Simulation summary

| compound | symmetry | case | theory | remark | result |
|---|---|---|---|---|---|
| Au<sub>3</sub>Al | No. 123 | - | r²SCAN+SOC | doubtful | mean magnitude of the group velocity on the Fermi surface 10.95 10⁵ m/s |
| CdHg<sub>3</sub>SSe<sub>2</sub>Te | No. 8 | - | PET-OMat-S (machine-learned potential) | - | atomic volume 31.0 Å³/atom |
| SbInS<sub>3</sub> | No. 161 | - | EV93 | - | hole effective mass (harmonic mean over directions) 1.057 mₑ |
| CaSiAs2 | I-42d | - | PBEsol0 | - | atomic volume 23.4 Å³/atom |
| TeSe3O | P1 | -2% biaxial strain in the (010) plane | DFT-HSE06 | - | atomic volume 28.5 Å³/atom |
| Ta<sub>5</sub>Mo<sub>2</sub> | No. 166 | - | vdW-DF-cx | - | atomic volume 17.0 Å³/atom |
| Zr2As | I4/mmm | +1% uniaxial strain along [001] | DFT-HSE06 | - | electronic DOS in a window of about ±0.2 eV centered on the Fermi energy 0.478 states/eV per atom; strain-induced change in total energy 1.225 meV/atom; uniaxial tensile stress (negative in compression) 2.228 GPa |
| Y<sub>2</sub>CoGe<sub>3</sub> | No. 8 | - | PET-OMat-S (machine-learned potential) | - | atomic volume 19.3 Å³/atom |
| FrRb<sub>2</sub>TaO<sub>4</sub> | No. 121 | - | DFT-PBEsol | - | lowest optical-branch frequency at the BZ center (negative for an imaginary mode) -33.89 cm⁻¹; relative permittivity ε<sub>r</sub> (electronic contribution, averaged over directions) 2.917; directionally averaged long-wavelength refractive index 1.708; signed birefringence (n<sub>ε</sub> − n<sub>ω</sub>) -0.005 |
| ordered Sn<sub>0.75</sub>Ge<sub>0.25</sub>S | No. 6 | - | r²SCAN+rVV10 | - | hole effective mass (harmonic mean over directions) 0.407 mₑ |
| BeZn<sub>2</sub>STe<sub>2</sub> | No. 186 | ε<sub>biax</sub> = +3% in the (11-20) plane, all other strains zero | DFT-PBEsol | - | strain-induced change in total energy 17.88 meV/atom; average in-plane normal stress (+ tensile, − compressive) 3.893 GPa |
| Mg<sub>2</sub>Os<sub>2</sub>P | No. 127 | - | TM | - | formation energy -0.10 eV/atom |
| Ba<sub>2</sub>Ir<sub>2</sub>Zn | No. 71 | - | r²SCAN+D3(BJ)-ATM | - | formation energy -0.26 eV/atom |
| ZnSiS<sub>3</sub> | No. 148 | - | DFT-PBEsol | - | bulk modulus 45 GPa |
| MgPd<sub>2</sub> | No. 227 | - | optB86b-vdW | - | theoretical energy band gap 0.00 eV |
| AlSnS<sub>2</sub> | No. 140 | - | DFT-HSE06 | - | electronic DOS in a window of about ±0.4 eV centered on the Fermi energy 0.261 states/eV per atom |
| PtNO<sub>2</sub>F<sub>6</sub> | No. 65 | - | r²SCAN+D3(BJ) | - | atomic volume 12.7 Å³/atom |
| AgSc<sub>2</sub>In | No. 123 | - | PET-OMat-S (machine-learned potential) | - | formation energy -0.37 eV/atom |
| Ba<sub>2</sub>InO<sub>3</sub>F | No. 129 | (001) plane strained biaxially by +1% | DFT-r2SCAN | without LO-TO splitting | highest phonon wavenumber at q = 0 (without LO–TO splitting) 567 cm⁻¹ |
| PtAu3 | Pmm2 | - | DFT-r2SCAN | - | a-axis lattice constant 2.839 Å; lattice parameter b 4.826 Å; length of lattice vector c 4.945 Å; crystallographic density D<sub>x</sub> 19.26 g/cm^3; mean nearest-neighbour distance 2.832 Å |
| VSi<sub>2</sub>I<sub>6</sub> | No. 12 | - | PBEsol+SOC | - | maximum local spin moment 2.586 μB; maximum absolute m<sub>orb</sub> over all atomic sites 0.042 μB |
| NaIrS<sub>2</sub> | No. 166 | - | r²SCAN+D3(BJ)-ATM | - | m<sub>e</sub>* 0.39 mₑ |
| Ga<sub>2</sub>Al<sub>2</sub>N<sub>3</sub>P | No. 35 | - | DFT-PBEsol | - | theoretical min. direct gap 0.180 eV |
| Cu3Au-type ZrPt<sub>3</sub> | - | (001) plane strained biaxially by -1.5% | EAM (force field) | without LO-TO splitting | highest phonon wavenumber at q = 0 (without LO–TO splitting) 181 cm⁻¹ |